First-principles data

According to r2SCAN, Zr4PS5 (C2/m) has a 11 component of the elastic stiffness tensor in Voigt notation of 187 GPa, a 12 component of the elastic stiffness tensor in Voigt notation of 41.6 GPa, a 13 component of the elastic stiffness tensor in Voigt notation of 21.5 GPa, a 22 component of the elastic stiffness tensor in Voigt notation of 169 GPa, a 23 component of the elastic stiffness tensor in Voigt notation of 56.3 GPa and a 33 component of the elastic stiffness tensor in Voigt notation of 118 GPa.
At the r2SCAN level, Hf2Nb2Pd (#139) shows a Re(ε) at 633 nm of -3.6 and an Im(ε) at 633 nm of 26.
At the r2SCAN level, K2PbRh2O6 (#12) shows an electron effective mass m* of 0.89 mₑ.
At the r2SCAN level, Sc6S5 (#12) (remark: metallic, and in good metals electrons carry most of the heat) shows a κe (Wiedemann–Franz, 300 K) of 11 W/(m·K), a B/G ratio of 1.82, a longitudinal acoustic velocity of 6.90 km/s, a shear-wave speed cs of 3.88 km/s, a vm of 4.32 km/s, a θD of 485 K and a κ_min of 1.2 W/(m·K).
At the r2SCAN+U+rVV10 level, RbMnAsCl6 (#149) shows a me* (DOS) of 2.9 mₑ, an effective conduction band density of states (300 K) of 1.2e+20 cm^-3, an energy separation to the next conduction band of the same spin of 0.03 eV, a hole effective mass mh* of 31 mₑ, a m*_DOS,h of 19 mₑ and a VB effective density of states at 300 K of 2e+21 cm^-3.
According to r2SCAN, Tl2Pb2Ge2O7 (#164) has a calculated direct band gap of 3.01 eV and a calculated Eg (with SOC) of 2.86 eV.
At the r2SCAN+U level, EuMn7O12 (#204) shows a ħω_p of 2.19 eV, a root mean square (RMS) electron velocity on the Fermi surface of 1.86 ×10⁵ m/s, an electrical resistivity times electron MFP of 32.0 ×10⁻¹⁶ Ω m² and a spin polarization P of the electric current of 100 %.
According to r2SCAN+U, CuHfF6 (#12) has an absolute value of the spin moment μS at the Cu site (SOC included) of 0.84 Bohr magnetons.